Simulation summary

Ca<sub>2</sub>NiAsN in P4/mmm by r2SCAN -> plasma energy 4.64 eV, root-mean-square Fermi velocity 6.15 ×10⁵ m/s, ρ<sub>0λ</sub> product 14.8 ×10⁻¹⁶ Ω m², minimum unscreened plasma frequency 1.78 eV, largest principal plasma frequency 7.64 eV, resistivity–mean free path product along the best axis 5.56 ×10⁻¹⁶ Ω m²